First-principles data

* ZrAu6Zn5 (Cmmm): DFT-r2SCAN electric field gradient V_zz at Zr -2.20 ×10²¹ V/m², quadrupole asymmetry parameter for zirconium 0.34, abs(C_Q) for Zr 9.38 MHz, Zr NQR frequency ν_NQR (highest line) 2.75 MHz
* Ta2PtS5 (Cmcm): r²SCAN+rVV10 electric field gradient V_zz at Ta 4.63 ×10²¹ V/m², quadrupole asymmetry parameter for tantalum 0.65, abs(C_Q) for Ta 355 MHz, Ta NQR frequency ν_NQR (highest line) 72.7 MHz
* TlSnIF2 (P2_1/m): r²SCAN+rVV10 electric field gradient V_zz at Tl -6.66 ×10²¹ V/m², quadrupole asymmetry parameter for thallium 0.06, electric field gradient V_zz at Sn -24.0 ×10²¹ V/m², quadrupole asymmetry parameter for tin 0.29, electric field gradient V_zz at I 9.85 ×10²¹ V/m², quadrupole asymmetry parameter for iodine 0.52
* TaS5 (P2_1/m): r²SCAN+rVV10 electric field gradient V_zz at Ta 4.14 ×10²¹ V/m², quadrupole asymmetry parameter for tantalum 0.83, abs(C_Q) for Ta 317 MHz, Ta NQR frequency ν_NQR (highest line) 63.0 MHz